DFT results

When WReS3Te in P3m1, trigonal is calculated with PBE+D3(BJ), the lowest q = 0 optical phonon frequency ν_opt (minus sign if imaginary) is 24.61 1/cm. We ran MACE-MPA-0 (machine-learned potential) on TiTaNbNi9 in P4mm and found that its lowest q = 0 optical phonon frequency ν_opt (minus sign if imaginary) is 77.43 1/cm.